Simulation summary

Q: What does r²SCAN give for Ta₆CrAl [Pm3̄, cubic]?
A: The real dielectric function ε1(633 nm) is -11 and the imaginary part of the dielectric function at 633 nm is 34.

Task: estimate the r²SCAN result for ordered In₀.₅Ga₀.₅S [I4/mcm, tetragonal].
Answer: B0 39 GPa